First-principles data

Se2Te, neutral tellurium vacancy in a sheet, 36-site supercell by PBEsol+D3 → WF 5.78 eV
Au3KNa2P2 in R-3m, #166 by DFT-PBEsol → crystal density 6.761 g cm⁻³, ⟨d_NN⟩ 2.670 Å, a 5.785 Å, cell parameter along the c axis 18.76 Å, mean bond length at the P site for 3-fold coordination 2.407 Å
S2Sr in C2/c, #15, neutral strontium vacancy, Sr-rich case, periodic cell with 24 atoms by DFT-r2SCAN → formation enthalpy 6.97 eV
Fe4Ni8Y in C2/m, #12, neutral interstitial oxygen atom, pure-element reservoirs, 26-atom supercell by DFT-PBEsol (remark: doubtful: it relaxed to a cell whose proportions differ from the given one's by over 8%) → formation enthalpy -1.03 eV
Al2V5 (100) in C2/m, #12, 9.1 Å thick film by DFT (LDA) (remark: doubtful: it includes the strain energy of another functional's geometry) → γ_surf 2.59 J m-2
Ir2Co in I4/mmm, (110) surface, 9.4 Å film by DFT-PBEsol → γ_surf 3.25 J m-2
Be2Sn2PAs3 in C2 by MACE-MPA-0 (machine-learned potential) → bulk modulus K 67 GPa
zircon LuO4V, vanadium-site palladium, site fraction 1/6 by r²SCAN+rVV10 → total magnetic moment per cell 1 μB, highest spin magnetic moment among all atomic sites 0.322 μB
Cu5Hg2Al in Fmmm by WC → computed E_gap 0.00 eV
MgZr2Ir3 in P4/mmm, (110) surface, 9.3 Å film by PET-OMat-S (machine-learned potential) → γ_surf 1.48 J m-2
Hf2Nb4C3 in C2/m by DFT-HSE06 → atomic volume 14.6 Å^3/atom
AuBaScSe3 (010) in P21/m, #11, 6.1 Å thick film by r²SCAN+SOC → ionization energy 4.58 eV
Pd5Au in C2/m by SG4 → electronic density of states near the Fermi level (within about 0.4 eV) 1.618 states/eV per atom
NbSi2TaY2 in P-4m2, #115, neutral interstitial yttrium, pure-element reservoirs, 24-atom supercell by MACE-MPA-0 (machine-learned potential) → formation enthalpy 3.99 eV
In2SeS in Pmn21, (110) surface, 3.8 Å film by DFT-HSE06 → computed E_gap 1.63 eV
CoCrHf in Amm2, #38 by DFT-HSE06 → electronic density of states near the Fermi level (within about 0.4 eV) 0.601 states/eV per atom
In4Pd5Zr (110) in P4/mmm, #123, 7.1 Å thick film by DFT-PBEsol → γ_surf 1.02 J m-2
Ba2CuIr in R3m, #160, neutral iridium vacancy, pure-element reservoirs, 28-atom supercell by DFT-r2SCAN → formation enthalpy 0.81 eV
Ag5CuMg2 in Pbam, #55, neutral magnesium vacancy, pure-element reservoirs, 32-atom supercell by SCAN+rVV10 (remark: doubtful: it includes the strain energy of another functional's geometry) → formation enthalpy 1.63 eV
Ti2WCo3Ge3 in Amm2 by MACE-MPA-0 (machine-learned potential) → polycrystalline shear modulus in the Voigt-Reuss-Hill approximation 79.69 GPa, VRH Young's modulus 211.9 GPa, Poisson's ratio from the Hill-averaged bulk and shear moduli 0.329, polycrystalline longitudinal elastic wave velocity v_l 5.839 km/s, transverse sound velocity v_t of the polycrystalline aggregate 2.945 km/s, Debye temperature (elastic) 412.5 K
BInTi2Zr in P2/m, #10, zirconium-site niobium, site fraction 1/6 by GAM → electronic density of states near the Fermi level (within about 0.4 eV) 0.656 states/eV per atom
CoPdTi2 in Cmmm, #65 by EAM (force field) → polycrystalline shear modulus in the Voigt-Reuss-Hill approximation 36.65 GPa, VRH Young's modulus 100.9 GPa, C11 177.3 GPa, C12 91.58 GPa, C13 134.7 GPa, C33 156.5 GPa
La3P2S in P-3m1, (11-20) surface, 10.5 Å film by r²SCAN+SOC → electronic density of states near the Fermi level (within about 0.2 eV) 0.235 states/eV per atom
Ti3Ge in Cmcm, (110) surface, 10.0 Å film by DFT-PBEsol → electronic density of states near the Fermi level (within about 0.2 eV) 1.040 states/eV per atom
Al4AsPSb2 (11-20) in P3m1, #156, 4.1 Å thick film by HISS → ionization energy 6.15 eV
Co2IrPt (11-20) in R-3m, #166, 7.9 Å thick film by SOGGA → WF 4.75 eV
CoSnTi (010) in Pnma, #62, 8.1 Å thick film by r²SCAN+rVV10 → WF 4.25 eV
GePt5 in C2/m, #12 by DFT-HSE06 → electronic density of states near the Fermi level (within about 0.4 eV) 0.529 states/eV per atom
ordered Ge0.6Si0.4 (001) in I41/amd, #141, 7.0 Å thick hydrogen-passivated film by DFT-HSE06 → nucleus-to-nucleus film thickness excluding hydrogen atoms 5.563 Å, shortest distance between non-H atoms 2.387 Å
CaNiIn4 in Cmcm, (110) surface, 4.2 Å film by r²SCAN+rVV10 → WF 3.97 eV
Hf4S9TeZr in P3m1, #156, neutral hafnium vacancy (site 1 of 4), pure-element reservoirs, 45-atom supercell by r²SCAN+rVV10+SOC (remark: doubtful: it includes the strain energy of another functional's geometry) → formation enthalpy 4.75 eV
tetra-auricupride (AuCu) by DFT-HSE06 → electronic density of states near the Fermi level (within about 0.4 eV) 0.215 states/eV per atom